First-principles data

Within DFT (LDA), tetragonal Al2Zn2Mg (100) in I4/mmm, tetragonal (9.7 Å film) is found to have a work function of 4.24 eV.

Within r2SCAN+SOC, tetragonal Ga2Au2Y (100) in I4/mmm, tetragonal (4.0 Å film) is found to have a work function of 4.52 eV.

Within DFT-PBEsol, the (010) surface of Au2Zn3 in Fdd2 (13.2 Å film) is found to have a work function of 4.61 eV.

tetragonal IrCaP (110) in I4_1md, tetragonal (11.7 Å film) was studied in vdW-DF-C09, where its work function equals 3.23 eV.

Within DFT (LDA), orthorhombic Al2Mo (001) in Cmcm, orthorhombic (11.0 Å film) is found to have a work function of 4.53 eV.

tetragonal Zn2PtTi5 (100) in I4/mmm, tetragonal (5.7 Å film) was studied in DFT (r2SCAN), where its work function equals 4.08 eV.

Within DFT-PBEsol, a (110) film of ScNi (about 9 Å thick, with Pd for the outermost Ni) is found to have a work function of 3.72 eV.

The (001) surface of Cr in Pm-3n (10.7 Å film) was studied in hybrid DFT (HSE06), where its work function equals 4.91 eV. Experimentally, Cr (Im-3m) has a work function of 4.51 eV (mean of several measurements).

tetragonal Fe2RuZr3 (101) in P4/mmm, tetragonal (9.0 Å film) was studied in DFT (r2SCAN) (remark: doubtful), where its work function equals 3.54 eV.

Within DFT (LDA), tetragonal Ir4Ru (100) in I4/m, tetragonal (9.0 Å film) is found to have a work function of 5.46 eV.

rhombohedral MoNbTi2C4 (11-20) in R-3m, rhombohedral (4.6 Å film) was studied in r2SCAN+SOC, where its work function equals 4.04 eV.

orthorhombic Ni6Pt5Mn (010) in Cmmm, orthorhombic (16.8 Å film) was studied in GAM, where its work function equals 4.95 eV.

Within optPBE-vdW, hexagonal VTaB4 (11-20) in P6/mmm, hexagonal (7.6 Å film) is found to have a work function of 5.12 eV.

tetragonal CuRu2Ti3 (101) in P4/mmm, tetragonal (8.7 Å film) was studied in hybrid DFT (HSE06), where its work function equals 3.52 eV.

A 2D form of monoclinic MoSnS3Se in C2/m, monoclinic (2 layers) was studied in DFT (r2SCAN), where its work function equals 5.93 eV.

monoclinic IrCaB (100) in C2/m, monoclinic (10.5 Å film) was studied in DFT-PBEsol, where its work function equals 4.14 eV.